## the reaction SiF4* → SiF3* + F* on Ir(100)
harmonic transition-state theory on RPBE//rev-vdW-DF2 results
common logarithm of the rate constant of the back reaction in s⁻¹ per site, at 300 °C and unit coverages: 6.3
log10 of the reactive sticking coefficient at 300 °C: -14.8

## CdF2 (111), reaction CdI2* → Cd vacancy + CdI2(g) at a top Cd atom (originally bonded to 7 F), 1.50 nm² surface cell
rev-vdW-DF2//r²SCAN+rVV10 results
remark: not checked against measurements; a state may be metastable
desorption energy of the volatile etch product: 3.64 eV